{"compound": "Bi3(TeO6)(BO3)", "space_group": "No. 173", "system": "hole transport", "method": "HSE06+SOC", "thermopower S with 1e+18 carriers/cm³ at 300 K [μV/K]": 569, "thermopower S with 1e+19 carriers/cm³ at 300 K [μV/K]": 373, "thermopower S with 1e+20 carriers/cm³ at 300 K [μV/K]": 193, "thermopower S with 1e+21 carriers/cm³ at 300 K [μV/K]": 71}
{"compound": "Cu2GaAlS4", "space_group": "No. 121", "system": "mobile electrons", "method": "HSE06+SOC", "thermopower S with 1e+18 carriers/cm³ at 300 K [μV/K]": -314, "thermopower S with 1e+19 carriers/cm³ at 300 K [μV/K]": -137, "thermopower S with 1e+20 carriers/cm³ at 300 K [μV/K]": -40}
{"compound": "Ba2CaB6O12", "space_group": "R-3", "system": "electrons", "method": "HSE06+SOC", "thermopower S with 1e+18 carriers/cm³ at 300 K [μV/K]": -420, "thermopower S with 1e+19 carriers/cm³ at 300 K [μV/K]": -228, "thermopower S with 1e+20 carriers/cm³ at 300 K [μV/K]": -77}
{"compound": "yttrium orthoaluminate", "space_group": "No. 167", "system": "hole transport", "method": "r2SCAN+SOC", "thermopower S with 1e+18 carriers/cm³ at 300 K [μV/K]": 566, "thermopower S with 1e+19 carriers/cm³ at 300 K [μV/K]": 371, "thermopower S with 1e+20 carriers/cm³ at 300 K [μV/K]": 195, "thermopower S with 1e+21 carriers/cm³ at 300 K [μV/K]": 111}
{"compound": "AgBi2CuO2Se2", "space_group": "No. 115", "system": "hole transport", "method": "r2SCAN+SOC", "remark": "The undoped crystal's own electrons and holes change the coefficient by 10 μV/K or more up to 10¹⁹ per cm³ at 600 K and up to 10²⁰ at 900 K, and the second set's often at heavier doping and lower temperature too. Those values, of which some even have their sign reversed, hang on the gap, and on giving electrons and holes the same relaxation time. r2SCAN usually makes a gap too narrow. HSE06 gives these bands a gap of 0.83 eV", "thermopower S with 1e+18 carriers/cm³ at 300 K [μV/K]": 606, "thermopower S with 1e+19 carriers/cm³ at 300 K [μV/K]": 409, "thermopower S with 1e+20 carriers/cm³ at 300 K [μV/K]": 224, "thermopower S with 1e+21 carriers/cm³ at 300 K [μV/K]": 98}
{"compound": "NH4BeF3", "space_group": "P21/c", "system": "holes", "method": "HSE06+SOC", "remark": "The holes are so heavy that they may hop rather than move in bands, which the calculation assumes", "thermopower S with 1e+18 carriers/cm³ at 300 K [μV/K]": 804, "thermopower S with 1e+19 carriers/cm³ at 300 K [μV/K]": 606, "thermopower S with 1e+20 carriers/cm³ at 300 K [μV/K]": 407, "thermopower S with 1e+21 carriers/cm³ at 300 K [μV/K]": 208}
{"compound": "Ba4Zn3F14", "space_group": "No. 189", "system": "hole transport", "method": "HSE06+SOC", "remark": "The holes are so heavy that they may hop rather than move in bands, which the calculation assumes", "thermopower S with 1e+18 carriers/cm³ at 300 K [μV/K]": 887, "thermopower S with 1e+19 carriers/cm³ at 300 K [μV/K]": 689, "thermopower S with 1e+20 carriers/cm³ at 300 K [μV/K]": 492, "thermopower S with 1e+21 carriers/cm³ at 300 K [μV/K]": 300}
{"compound": "calcium dihydrogen phosphate", "space_group": "No. 2", "system": "mobile electrons", "method": "r2SCAN+SOC", "thermopower S with 1e+18 carriers/cm³ at 300 K [μV/K]": -408, "thermopower S with 1e+19 carriers/cm³ at 300 K [μV/K]": -217, "thermopower S with 1e+20 carriers/cm³ at 300 K [μV/K]": -70}